At the r2SCAN+rVV10 level, Bi6TeO12 in R-3 shows a F$_{vib}$(50 K) of 51 meV per atom, a F$_{vib}$(100 K) of 48 meV per atom, a F$_{vib}$(200 K) of 33 meV per atom, a F$_{vib}$(298 K) of 10 meV per atom, a F$_{vib}$(600 K) of -100 meV per atom and a F$_{vib}$(1000 K) of -303 meV per atom.

According to DFT-r2SCAN, orthorhombic barium calcium aluminum oxide (BaCaAl$_{4}$O$_{8}$) in Imm2, #44 has a F$_{vib}$(50 K) of 80 meV per atom, a F$_{vib}$(100 K) of 79 meV per atom, a F$_{vib}$(200 K) of 71 meV per atom, a F$_{vib}$(298 K) of 56 meV per atom, a F$_{vib}$(600 K) of -21 meV per atom and a F$_{vib}$(1000 K) of -178 meV per atom.

At the DFT-r2SCAN level, 6H-Ru2DyBa3O9 shows a F$_{vib}$(50 K) of 54 meV per atom, a F$_{vib}$(100 K) of 51 meV per atom, a F$_{vib}$(200 K) of 38 meV per atom, a F$_{vib}$(298 K) of 16 meV per atom, a F$_{vib}$(600 K) of -89 meV per atom and a F$_{vib}$(1000 K) of -286 meV per atom.

At the DFT-r2SCAN level, monoclinic Fe$_{3}$Ga$_{4}$ intermetallic in C2/m, #12 shows a F$_{vib}$(50 K) of 32 meV per atom, a F$_{vib}$(100 K) of 29 meV per atom, a F$_{vib}$(200 K) of 12 meV per atom, a F$_{vib}$(298 K) of -17 meV per atom, a F$_{vib}$(600 K) of -146 meV per atom and a F$_{vib}$(1000 K) of -377 meV per atom.

According to DFT-r2SCAN, orthorhombic Cs$_{2}$LiLa(BO$_{3}$)$_{2}$ in Pbcm, #57 has a F$_{vib}$(50 K) of 78 meV per atom, a F$_{vib}$(100 K) of 75 meV per atom, a F$_{vib}$(200 K) of 61 meV per atom, a F$_{vib}$(298 K) of 40 meV per atom, a F$_{vib}$(600 K) of -59 meV per atom and a F$_{vib}$(1000 K) of -243 meV per atom.

At the DFT-r2SCAN level, monoclinic scandium selenide (Sc$_{2}$Se$_{3}$) in C2/m, #12 shows a F$_{vib}$(50 K) of 30 meV per atom, a F$_{vib}$(100 K) of 26 meV per atom, a F$_{vib}$(200 K) of 8 meV per atom, a F$_{vib}$(298 K) of -22 meV per atom, a F$_{vib}$(600 K) of -157 meV per atom and a F$_{vib}$(1000 K) of -395 meV per atom.

According to DFT-r2SCAN, monoclinic silver bismuth cadmium oxide (Ag$_{3}$BiCd$_{2}$O$_{6}$) in C2/m, #12 has a F$_{vib}$(50 K) of 48 meV per atom, a F$_{vib}$(100 K) of 43 meV per atom, a F$_{vib}$(200 K) of 26 meV per atom, a F$_{vib}$(298 K) of 0.0 meV per atom, a F$_{vib}$(600 K) of -119 meV per atom and a F$_{vib}$(1000 K) of -334 meV per atom.

At the DFT-r2SCAN level, Be2TeS in I-42d shows a F$_{vib}$(50 K) of 62 meV per atom, a F$_{vib}$(100 K) of 60 meV per atom, a F$_{vib}$(200 K) of 50 meV per atom, a F$_{vib}$(298 K) of 33 meV per atom, a F$_{vib}$(600 K) of -58 meV per atom and a F$_{vib}$(1000 K) of -234 meV per atom.

At the DFT-r2SCAN level, monoclinic KAlP$_{4}$O$_{12}$ in C2/m, #12 shows a F$_{vib}$(50 K) of 100 meV per atom, a F$_{vib}$(100 K) of 98 meV per atom, a F$_{vib}$(200 K) of 91 meV per atom, a F$_{vib}$(298 K) of 78 meV per atom, a F$_{vib}$(600 K) of 8 meV per atom and a F$_{vib}$(1000 K) of -135 meV per atom.

According to DFT-r2SCAN, monoclinic SrZnAs$_{2}$O$_{7}$ in P2$_{1}$/c, #14 has a F$_{vib}$(50 K) of 71 meV per atom, a F$_{vib}$(100 K) of 69 meV per atom, a F$_{vib}$(200 K) of 58 meV per atom, a F$_{vib}$(298 K) of 40 meV per atom, a F$_{vib}$(600 K) of -50 meV per atom and a F$_{vib}$(1000 K) of -224 meV per atom.

At the DFT-r2SCAN level, Cu2CdSiSe4 in Pmn21 shows a F$_{vib}$(50 K) of 29 meV per atom, a F$_{vib}$(100 K) of 24 meV per atom, a F$_{vib}$(200 K) of 2 meV per atom, a F$_{vib}$(298 K) of -31 meV per atom, a F$_{vib}$(600 K) of -175 meV per atom and a F$_{vib}$(1000 K) of -426 meV per atom.

According to DFT-r2SCAN, tetragonal strontium technetium oxide (Sr$_{2}$TcO$_{4}$) in I4/mmm, #139 has a F$_{vib}$(50 K) of 55 meV per atom, a F$_{vib}$(100 K) of 53 meV per atom, a F$_{vib}$(200 K) of 41 meV per atom, a F$_{vib}$(298 K) of 21 meV per atom, a F$_{vib}$(600 K) of -80 meV per atom and a F$_{vib}$(1000 K) of -270 meV per atom.

At the DFT-r2SCAN level, orthorhombic Li$_{3}$AlF$_{6}$ shows a F$_{vib}$(50 K) of 65 meV per atom, a F$_{vib}$(100 K) of 64 meV per atom, a F$_{vib}$(200 K) of 56 meV per atom, a F$_{vib}$(298 K) of 42 meV per atom, a F$_{vib}$(600 K) of -41 meV per atom and a F$_{vib}$(1000 K) of -206 meV per atom.

According to r2SCAN+U, monoclinic lutetium tungsten oxide (LuWO$_{4}$) in P2/c, #13 has a F$_{vib}$(50 K) of 66 meV per atom, a F$_{vib}$(100 K) of 65 meV per atom, a F$_{vib}$(200 K) of 55 meV per atom, a F$_{vib}$(298 K) of 37 meV per atom, a F$_{vib}$(600 K) of -52 meV per atom and a F$_{vib}$(1000 K) of -226 meV per atom.

According to r2SCAN+rVV10, rhombohedral ZnTiF$_{6}$·6H$_{2}$O in R-3, #148 has a F$_{vib}$(50 K) of 177 meV per atom, a F$_{vib}$(100 K) of 175 meV per atom, a F$_{vib}$(200 K) of 166 meV per atom, a F$_{vib}$(298 K) of 152 meV per atom, a F$_{vib}$(600 K) of 80 meV per atom and a F$_{vib}$(1000 K) of -60 meV per atom.

At the r2SCAN+U level, Rb2MnF5 in P4/mmm shows a F$_{vib}$(50 K) of 40 meV per atom, a F$_{vib}$(100 K) of 35 meV per atom, a F$_{vib}$(200 K) of 16 meV per atom, a F$_{vib}$(298 K) of -13 meV per atom, a F$_{vib}$(600 K) of -143 meV per atom and a F$_{vib}$(1000 K) of -374 meV per atom.

According to r2SCAN+rVV10, trigonal AsTeCl in P3m1, #156 has a F$_{vib}$(50 K) of 22 meV per atom, a F$_{vib}$(100 K) of 16 meV per atom, a F$_{vib}$(200 K) of -9 meV per atom, a F$_{vib}$(298 K) of -46 meV per atom, a F$_{vib}$(600 K) of -204 meV per atom and a F$_{vib}$(1000 K) of -473 meV per atom.

At the DFT-r2SCAN level, monoclinic strontium gallium phosphide (Sr$_{3}$Ga$_{2}$P$_{4}$) in C2/c, #15 shows a F$_{vib}$(50 K) of 33 meV per atom, a F$_{vib}$(100 K) of 29 meV per atom, a F$_{vib}$(200 K) of 11 meV per atom, a F$_{vib}$(298 K) of -18 meV per atom, a F$_{vib}$(600 K) of -149 meV per atom and a F$_{vib}$(1000 K) of -383 meV per atom.

According to DFT-r2SCAN, Ca3N2 in R-3c has a F$_{vib}$(50 K) of 50 meV per atom, a F$_{vib}$(100 K) of 48 meV per atom, a F$_{vib}$(200 K) of 38 meV per atom, a F$_{vib}$(298 K) of 19 meV per atom, a F$_{vib}$(600 K) of -80 meV per atom and a F$_{vib}$(1000 K) of -269 meV per atom.

According to r2SCAN+U, triclinic SrMgCo(PO$_{4}$)$_{2}$ in P-1, #2 has a F$_{vib}$(50 K) of 85 meV per atom, a F$_{vib}$(100 K) of 84 meV per atom, a F$_{vib}$(200 K) of 76 meV per atom, a F$_{vib}$(298 K) of 61 meV per atom, a F$_{vib}$(600 K) of -16 meV per atom and a F$_{vib}$(1000 K) of -171 meV per atom.

According to r2SCAN+rVV10, GeSbS in Pnna has a F$_{vib}$(50 K) of 32 meV per atom, a F$_{vib}$(100 K) of 27 meV per atom, a F$_{vib}$(200 K) of 6 meV per atom, a F$_{vib}$(298 K) of -26 meV per atom, a F$_{vib}$(600 K) of -167 meV per atom and a F$_{vib}$(1000 K) of -412 meV per atom.

At the DFT-r2SCAN level, cubic manganese platinum antimonide (MnPtSb) in F-43m, #216 shows a F$_{vib}$(50 K) of 25 meV per atom, a F$_{vib}$(100 K) of 20 meV per atom, a F$_{vib}$(200 K) of -3 meV per atom, a F$_{vib}$(298 K) of -37 meV per atom, a F$_{vib}$(600 K) of -185 meV per atom and a F$_{vib}$(1000 K) of -441 meV per atom.

At the DFT-r2SCAN level, D022 VPt3 in I4/mmm shows a F$_{vib}$(50 K) of 26 meV per atom, a F$_{vib}$(100 K) of 21 meV per atom, a F$_{vib}$(200 K) of 0.0 meV per atom, a F$_{vib}$(298 K) of -33 meV per atom, a F$_{vib}$(600 K) of -178 meV per atom and a F$_{vib}$(1000 K) of -430 meV per atom.

According to DFT-r2SCAN, orthorhombic lanthanum scandium sulfide (La$_{3}$ScS$_{6}$) in Pnnm, #58 has a F$_{vib}$(50 K) of 34 meV per atom, a F$_{vib}$(100 K) of 31 meV per atom, a F$_{vib}$(200 K) of 14 meV per atom, a F$_{vib}$(298 K) of -14 meV per atom, a F$_{vib}$(600 K) of -141 meV per atom and a F$_{vib}$(1000 K) of -368 meV per atom.

At the r2SCAN+U level, tetragonal nickel aluminum chromium oxide (NiAlCrO$_{4}$) in P4$_{1}$22, #91 shows a F$_{vib}$(50 K) of 80 meV per atom, a F$_{vib}$(100 K) of 79 meV per atom, a F$_{vib}$(200 K) of 74 meV per atom, a F$_{vib}$(298 K) of 63 meV per atom, a F$_{vib}$(600 K) of -4 meV per atom and a F$_{vib}$(1000 K) of -147 meV per atom.

At the DFT-r2SCAN level, Sr2Bi2O5 in P21/c shows a F$_{vib}$(50 K) of 45 meV per atom, a F$_{vib}$(100 K) of 41 meV per atom, a F$_{vib}$(200 K) of 24 meV per atom, a F$_{vib}$(298 K) of -1 meV per atom, a F$_{vib}$(600 K) of -121 meV per atom and a F$_{vib}$(1000 K) of -337 meV per atom.

At the DFT-r2SCAN level, potarite (PdHg) shows a F$_{vib}$(50 K) of 17 meV per atom, a F$_{vib}$(100 K) of 9 meV per atom, a F$_{vib}$(200 K) of -21 meV per atom, a F$_{vib}$(298 K) of -64 meV per atom, a F$_{vib}$(600 K) of -238 meV per atom and a F$_{vib}$(1000 K) of -529 meV per atom.

According to DFT-r2SCAN, Wadsley–Roth Nb$_{12}$WO$_{33}$ has a F$_{vib}$(50 K) of 69 meV per atom, a F$_{vib}$(100 K) of 67 meV per atom, a F$_{vib}$(200 K) of 58 meV per atom, a F$_{vib}$(298 K) of 41 meV per atom, a F$_{vib}$(600 K) of -45 meV per atom and a F$_{vib}$(1000 K) of -215 meV per atom.

According to r2SCAN+rVV10, LiHgPO4 in P-421m has a F$_{vib}$(50 K) of 82 meV per atom, a F$_{vib}$(100 K) of 80 meV per atom, a F$_{vib}$(200 K) of 69 meV per atom, a F$_{vib}$(298 K) of 52 meV per atom, a F$_{vib}$(600 K) of -33 meV per atom and a F$_{vib}$(1000 K) of -199 meV per atom.

At the DFT-r2SCAN level, rhombohedral silver zirconium fluoride (Ag$_{6}$ZrF$_{12}$) in R-3, #148 shows a F$_{vib}$(50 K) of 32 meV per atom, a F$_{vib}$(100 K) of 27 meV per atom, a F$_{vib}$(200 K) of 4 meV per atom, a F$_{vib}$(298 K) of -28 meV per atom, a F$_{vib}$(600 K) of -171 meV per atom and a F$_{vib}$(1000 K) of -419 meV per atom.

At the DFT-r2SCAN level, triclinic Ba$_{3}$P$_{4}$O$_{13}$ in P-1, #2 shows a F$_{vib}$(50 K) of 86 meV per atom, a F$_{vib}$(100 K) of 84 meV per atom, a F$_{vib}$(200 K) of 73 meV per atom, a F$_{vib}$(298 K) of 55 meV per atom, a F$_{vib}$(600 K) of -32 meV per atom and a F$_{vib}$(1000 K) of -199 meV per atom.

At the r2SCAN+U level, BaYCuCoO5 in P4mm shows a F$_{vib}$(50 K) of 55 meV per atom, a F$_{vib}$(100 K) of 53 meV per atom, a F$_{vib}$(200 K) of 42 meV per atom, a F$_{vib}$(298 K) of 22 meV per atom, a F$_{vib}$(600 K) of -75 meV per atom and a F$_{vib}$(1000 K) of -262 meV per atom.